Calculated properties

| crystal | space group | functional | remark | result |
|---|---|---|---|---|
| sulvanite-type copper tantalum selenide | - | LDA | - | harmonic average of the effective mass of holes over crystal directions 0.549 m_e |
| W$_{2}$TeO$_{9}$ | Cmmm, No. 65 | PBE | doubtful | CBM effective mass 0.26 m_e |